tetragonal Ba₄SbTe₂I (I4/mmm) by DFT-PBEsol => compression modulus 28 GPa